DFT results

| compound | space group | system | theory | remark | result | expt. |
|---|---|---|---|---|---|---|
| MoSeTe | P6₃mc, No. 186 | 2D sheet, N = 2 layers | PBE+D3(BJ) | doubtful | conduction band minimum below the vacuum level 4.70 eV | - |
| MgPt₂In₃ | R3m, No. 160 | - | PBE | - | unit-cell parameter a 4.549 Å; lattice constant c 22.23 Å | - |
| corundum-type In2O3 | R-3c | (0001) surface, 12.1 Å film | revPBE+D3(BJ) | - | ionization potential 6.25 eV | In2O3 (Ia-3): ionisation energy = 8.15 eV |
| ZrTi₅N₆ | C2/m, No. 12 | - | vdW-DF-C09 | doubtful: it includes the strain energy of another functional's geometry | formation enthalpy -2.22 eV per atom | - |
| SnC | P6₃mc, No. 186 | neutral missing Sn atom (site 1 of 2), Sn-rich chemical potentials, 32 atoms per supercell, biaxial ε_∥ = +0.8% in (0001) | r2SCAN+D3(BJ) | doubtful: it includes the strain energy of another functional's geometry | formation energy 6.19 eV | - |
| InSb | P3m1, No. 156 | neutral In on the Sb site, 36-atom simulation cell, Sb-rich chemical potentials | PBE | - | formation energy 1.47 eV | - |
| Mg₂TeS | P-4m2, No. 115 | neutral F interstitial, 32-atom simulation cell, with respect to the elemental phases | LDA | doubtful: it includes the strain energy of another functional's geometry | formation energy -3.72 eV | - |
| VTaC₂ | I4₁/amd, No. 141 | Mn replacing Ta, substitution level 1/8 | PBEsol | - | N(E) within ~0.4 eV of E_F 0.514 states/eV per atom; spin polarization around the Fermi energy 2.22 %; net spin magnetisation per cell 2.204 μ_B; max. atomic spin moment m_s 1.853 μ_B | - |
| CaGa₃Si | I4mm, No. 107 | - | PBE | - | N(E) within ~0.2 eV of E_F 0.271 states/eV per atom | - |
| CuAl6 | C2/m | - | PET-OMAD-S (machine-learned potential) | - | mean atomic volume 15.3 A^3/atom | - |
| Ta2O5 | Cmmm | (010) surface, 6.5 Å film | HSE06@PBE | - | ionization potential 6.82 eV | - |
| NiCu₂Al | P2/m, No. 10 | Au replacing Cu (next to 2 Al, 6 Cu and 4 Ni), +3.6% biaxial strain in the (010) plane (indexed on the ordered cell), 25% Au doping | PBEsol | - | N(E) within ~0.4 eV of E_F 0.464 states/eV per atom | - |
| Ru₂Rh(001) surface | C2/m, No. 12 | slab thickness = 12.3 Å | PBEsol | - | vacuum work function 5.07 eV | - |
| Mg₂SSe(11-20) surface | R-3m, No. 166 | slab thickness = 5.6 Å | RPBE | - | E_surf 0.88 J m-2 | - |
| AlGaP2 | Pmmn | (001) surface, 14.4 Å film | PBEsol | - | N(E) within ~0.2 eV of E_F 0.376 states/eV per atom | - |
| W₃MoO₁₂ | Pmm2, No. 25 | - | PBEsol | - | unit-cell parameter a 5.297 Å; length of lattice vector b 10.60 Å; lattice constant c 3.960 Å | - |